rev-vdW-DF2//r2SCAN+rVV10 gives the etch step (*Si)SiF3 + Br(g) → *Si• + SiBrF3(g) (Br• breaking the last Si-Si back bond; once the site has reacted with 2 F2) on Si(100)-(2×1), with one F on each dimer atom (1.18 nm² cell) (remark: r2SCAN+rVV10 missed its lab check on barriers; a barrierless path may exist; its electronic state is in doubt; semilocal DFT tends to lower or remove radicals' barriers) a reverse activation barrier relative to the adsorbed products of 2.16 eV and a highest overall barrier between any state and a later state, with the desorption step counted of 0.39 eV.
HSE06 hybrid DFT gives a Si₂O≡Si• defect at the SiO2/Si0.75Ge0.25(001) interface, Si0.75Ge0.25 pseudomorphic to Si (0.7 Å into the Si0.75Ge0.25 from interface 2, total charge +1, reaction: Si-H → H in one of that atom's back bonds) (remark: one path at one site in one model; the end is hardly a minimum; this method missed its lab check) an activation energy of the reverse reaction of 0.01 eV.
rev-vdW-DF2//r2SCAN+rVV10 gives the etch step (*Ge)Ge(OH)3 + H2O(g) → *GeH + Ge(OH)4(g) (H2O breaking the last Ge-Ge back bond; once the site has reacted with 2 H2O) on H/Ge(100)-(2×1) with H-Ge-Ge-H dimers (supercell cross-section 1.28 nm²) (remark: r2SCAN+rVV10 missed its lab check on barriers; may include the relief of strain in an etched pit) an E_a,rev (from adsorbed products) of 1.23 eV.
RPBE//r2SCAN+rVV10 predicts that the reaction O-H* + SiH2(NEt2)2 → O-SiH2(NEt2)* + HNEt2 (first ligand exchange) on hydroxylated monoclinic HfO2(-111) with 2.3 terminal and 2.3 bridging OH/nm² (periodic surface cell, 1.31 nm²) (remark: r2SCAN+rVV10 missed its lab check on barriers; a barrierless path may exist; a higher saddle may lie on the way; a lower path may exist; the by-product is still bonded; the reference surface relaxed to a lower form) has an E_a,rev (largest minimum-to-saddle rise) of 0.26 eV.
HSE06 hybrid DFT predicts that a Si dangling bond (backed by two Si and one Ge, a centre of the Pb family) near the interface of SiO2 on Si0.5Ge0.5(001) strained to Si (0.9 Å into the Si0.5Ge0.5 from interface 1, total charge 0, reaction: Si• + H2O → Si-OH + H) (remark: one path at one site in one model; the bonds that change differ from those named; the released atom ends up bonded, not free; may include a change elsewhere in the stack; not checked against measurements) has an activation energy of the reverse reaction of 1.15 eV.
RPBE//r2SCAN+rVV10 gives the reaction O-Zr(NEtMe)3* → O-Zr(NEtMe)(NMeCHMe)* + HNEtMe (hydrogen transfer between ligands; following O-H* + Zr(NEtMe)4 → O-Zr(NEtMe)3* + HNEtMe; the grafted Zr is bonded to one O and one OH of the surface) on α-cristobalite SiO2(101) with a single-silanol surface concentration of 4.9 × 10¹⁴ cm⁻² (slab area 1.63 nm² per cell) (remark: not checked against measurements; other bonds change too) an activation barrier for the reverse reaction, starting from the adsorbed products of 0.71 eV and an overall barrier height including desorption, max(E_j − E_i) over all states i and later states j of 1.39 eV.
HISS predicts that near-interface Si dangling bond (back bonds: 2 Si, 1 O) in HfSiO4 on Si(001) (0.7 Å into the Si from interface 1, the upper (001) face of Si against HfSiO4, total charge +1, reaction: Si-H → bare Si + H in a nearby bond) (remark: one path at one site in one model; the same calculation in HSE06 missed its lab check) has an activation energy of the reverse reaction of 0.90 eV.